Simulation summary

Q: What does r²SCAN give for BMn6Zr2 (space group Fm-3m)?
A: The total magnetic moment per atom is 1.67 Bohr magnetons per atom.

Q: What does r²SCAN give for C4CoHgN4Se4 (space group I-4) (+1.6% biaxial strain parallel to (001)) (remark: doubtful: it relaxed to a cell whose proportions differ from the given one's by over 8%)?
A: The total magnetic moment per atom is 0.21 Bohr magnetons per atom.